Simulation summary

Within MS1, Pt(Rh) (next to 1 As, 2 Rh and 5 Sn) in Rh4Sn3As in Pm, no. 6 (1 of 16 replaced) (remark: doubtful: it includes the strain energy of another functional's geometry) is found to have a ΔE_sub of -0.25 eV.